Computed values

PET-MAD-S 1.6 (machine-learned potential) predicts that a neutral H interstitial in Y2PdGa7 [P4mm] (30-atom cell, from the pure elements) has a formation energy of 0.90 eV.
PET-OMat-S (machine-learned potential) predicts that a neutral Al vacancy in Sc3AlN2 [P63/mmc] (48-atom cell, from the pure elements) has a formation energy of 1.78 eV.
MACE-MPA-0 (machine-learned potential) gives the neutral point defect V_{Zn} (site 4 of 4) in Zn7CdO8 [Pmm2, no. 25] (32-site supercell, all Δμ = 0 relative to the elemental phases) a formation energy of 4.77 eV.
vdW-DF2 predicts that the neutral point defect V_{S} (site 6 of 7) in Mo3ZrS7Te [P3m1, no. 156] (36-site supercell, all Δμ = 0 relative to the elemental phases) (remark: doubtful: it includes the strain energy of another functional's geometry) has a formation energy of 2.92 eV.
HSE gives the neutral point defect V_{Pd} (site 3 of 5) in ZnPd14Nb [P4/mmm, no. 123] (32-site supercell, all Δμ = 0 relative to the elemental phases) (remark: doubtful: it includes the strain energy of another functional's geometry) a formation energy of 1.58 eV.
r²SCAN gives the neutral point defect P_{As} (next to 2 Al and 2 Ga) in Al2Ga2P3As [P1, no. 1] (32-site supercell, all Δμ = 0 relative to the elemental phases) a formation energy of -0.22 eV.
r²SCAN gives the neutral point defect C_{i} in Ta2Ba3O7 [I4/mmm, no. 139] (24-site supercell, all Δμ = 0 relative to the elemental phases) a formation energy of 2.13 eV.
PET-OMAD-S (machine-learned potential) gives the neutral point defect V_{Pd} (next to 2 Cu and 10 Pd) in CuPd7 [Fm-3m, no. 225] (32-atom cell, Pd-rich growth conditions) a formation energy of 1.46 eV.
SevenNet-l3i5 (machine-learned potential) predicts that the neutral point defect V_{Cu} in CuBa2O2F2 [I4/mmm, no. 139] (35-site supercell, all Δμ = 0 relative to the elemental phases) has a formation energy of 0.93 eV.
rev-vdW-DF2 gives the neutral point defect H_{i} in AgNa2P [Cmcm, no. 63] (32-site supercell, all Δμ = 0 relative to the elemental phases) (remark: doubtful: it includes the strain energy of another functional's geometry) a formation energy of 0.78 eV.
GGA-PBEsol predicts that a neutral C interstitial in VTiCN [R3m] (32-atom cell, from the pure elements) has a formation energy of 3.51 eV.
PET-OMat-S (machine-learned potential) gives the neutral point defect W_{Nb} (site 3 of 3) in a sheet of WNb3Se8 (36-site supercell, all Δμ = 0 relative to the elemental phases) a formation energy of 0.84 eV.